1. MoSTe (P-3m1), neutral Te interstitial, 36-atom cell, from the pure elements: DFT (LDA) (remark: doubtful: it includes the strain energy of another functional's geometry) formation energy 1.43 eV
2. hexagonal NbWS<sub>2</sub>Se<sub>2</sub> (P-6m2), neutral missing Se atom, 24-atom cell, from the pure elements: r2SCAN+D3(BJ) (remark: doubtful: the cells may differ in a second way, such as a distortion that only some of them made, so their differences needn't come from the stated change) formation energy 3.36 eV